monoclinic Zr₄V₃CrAs₄ (1 0 2) surface in No. 11
functional: DFT-r2SCAN
work function: 3.89 eV